First-principles data

- CoPt2NiAl4 (Pmmm): MACE-MPA-0 (machine-learned potential) (remark: doubtful: it relaxed to a cell whose proportions differ from the given one's by over 8%) bulk modulus 193 GPa